First-principles data

compound	case	functional	remark	result
Si₄₂C₁₀O₆₄ model of amorphous silicon oxycarbide containing 9 at.% carbon and no hydrogen	reaction Si-C + CH3OH → Si-OCH3 + H-C of one molecule with one Si-C bond, local environment of one typical 1.92 Å bond: 2 O and 2 C around the attacked Si, 4 Si around the leaving C, whose remaining bonds make 100°, 110° and 113° with that bond	transition-state theory on r2SCAN+rVV10	not checked against measurements; the glass is a bond-switching model; no tunnelling or back reaction	base-10 logarithm of the ZPE-inclusive rate prefactor in s⁻¹ at 25 °C 13.0; log10 of the first-order rate constant in s⁻¹ at 400 °C for a molecule adjacent to the bond -16.5; log10(r/s⁻¹) for the per-bond rate r at 400 °C and an equilibrium gas pressure of 1 bar -19.7; base-10 logarithm of the ZPE-inclusive rate prefactor in s⁻¹ at 400 °C 11.9; log10 of the first-order rate constant in s⁻¹ at 900 °C for a molecule adjacent to the bond -4.8; log10(r/s⁻¹) for the per-bond rate r at 900 °C and an equilibrium gas pressure of 1 bar -9.5
TiSi₂O₆ glass	reaction Ti-O + NH3 → Ti-NH2 + H-O of one molecule with one Ti-O bond, local geometry of one site selected for a low transition state: Ti–O 1.82 Å, Ti–O–Ti 131°, 4 O nearest neighbours at the attacked Ti, 2 Ti at the leaving O	transition-state theory on r2SCAN+rVV10	not checked against measurements; a learned potential made the glass; other bonds change too; a higher saddle may lie on the way; no tunnelling or back reaction	base-10 logarithm of the ZPE-inclusive rate prefactor in s⁻¹ at 25 °C 15.9; base-10 logarithm of the ZPE-inclusive rate prefactor in s⁻¹ at 400 °C 14.4; base-10 logarithm of the ZPE-inclusive rate prefactor in s⁻¹ at 900 °C 14.0